Calculated properties

1. baddeleyite-type HfO2, nearest-neighbor Sn(Hf)–Y(Hf) pair, charge 0, spin 1/2, about C1 symmetry, nucleus: Hf with 7 O at 2.03 to 2.20 Å, 2.2 Å from the atom with the most spin: DD-PBE0 on HSE06 geometries (remark: the isotropic part lacks core polarization) A_iso(¹⁷⁷Hf) -9.98 MHz, ¹⁷⁷Hf anisotropic hyperfine parameter b (A∥ = a + 2b) -0.49 MHz